First-principles data

* Y₄S₃O₄ (Amm2): r²SCAN50 calculated band gap 5.9 eV
* Pb₄Te₂SSe (Cm): PBEsol effective mass of electrons 0.40 m_e
* TaHf₇N₄ (P3m1), -1.6% biaxial strain parallel to (0001): HSE06 calculated band gap 0.0 eV
* Mg5SSeTe3 (R3m): PET-MAD-S 1.6 (machine-learned potential) Hill shear modulus 15.26 GPa, Hill-averaged Young's modulus 40.70 GPa, elastic modulus C11 64.84 GPa, elastic modulus C12 28.80 GPa, elastic modulus C13 26.49 GPa, elastic modulus C33 73.14 GPa
* La₂Pt₄GaAl₃ (P4̄m2): mBEEF E_f -1.2 eV per atom
* AlTaNi2 (P4/mmm): optB86b-vdW (remark: doubtful) ⟨vF⟩ 4.567 10⁵ m/s
* SiC₂N₄ (Pn3̄m), +1% biaxial strain parallel to (001): r²SCAN (remark: doubtful) hole conductivity effective mass (directional harmonic mean) 0.867 m_e
* LuScC₃N₆ (Cm): r²SCAN effective mass of electrons 0.94 m_e
* ScCu₂Zn (P4/mmm): SCAN (remark: doubtful: it includes the strain energy of another functional's geometry) E_f -0.2 eV per atom
* Co5Al4Ge (P4/mmm): PBEsol electronic DOS in a window of about ±0.2 eV centered on the Fermi energy 0.488 states/eV per atom, DOS spin polarization near EF 32.59 %, Hill shear modulus 96.87 GPa, Hill-averaged Young's modulus 248.8 GPa, elastic modulus C11 285.7 GPa, elastic modulus C12 143.3 GPa
* CaCuFeGe2 (I-4m2): r²SCAN (remark: not the ground state; doubtful) average volume per atom 17 Å³ per atom
* La₂SnCl₂ (R3̄m): PET-OMat-S+D3(BJ) (machine-learned potential) average volume per atom 32 Å³ per atom